Computed values

[DFT-PBEsol] SiO2(101) (α-cristobalite, 4.9 single silanols/nm²), band of the O-H stretch of weakly hydrogen-bonded OH bonded to Si (one mode per cell) at the reacting site after the step O-SiMe3* + SiH2Cl2 → O-SiH2Cl* + SiMe3Cl (earlier: SiMe3(NMe2) binds at O-H and loses NMe2 as HNMe2), 1.6 nm² cell (remark: the product may have lower forms): average bond length for the stretching mode = 0.979 Å